Simulation summary

CCSD(T) (PySCF, basis: jun-cc-pV(T+d)Z) predicts that the insertion of AlBr into H3Si-GeH3 has an activation barrier for insertion of 116.89 kJ/mol and a singlet–triplet gap of the inserting species of 274.22 kJ/mol.

PET-MAD (a learned potential) predicts that oxygen on a monolayer of V on Rh on V(110) at -4.8% strain has an adsorption energy ΔE_O at θ = 1/4 ML of -6.31 eV, a differential adsorption energy of oxygen on going from 1/4 to 1/2 monolayer of -5.58 eV, an oxygen adsorption energy for the coverage step from 1/2 to 1 ML of -4.10 eV and an out-of-plane O vibration frequency at 1/4 monolayer of 547 1/cm.

r2SCAN (VASP, on a learned potential's structure, coarse mesh) gives the S-doped Ir Σ7(123) GB (interstitial positions 1 and 2 occupied) a segregation energy per defect of -1.68 eV.

HSE06 (our DFT code) predicts that oxygen on Rh_ML/Os/Pt(111) has an adsorption energy ΔE_O at θ = 1/4 ML of -1.85 eV, a differential adsorption energy of oxygen on going from 1/4 to 1/2 monolayer of -0.824 eV, an oxygen adsorption energy for the coverage step from 1/2 to 1 ML of -0.467 eV and a Δφ(θ = 1/4 ML) of 1.5 eV.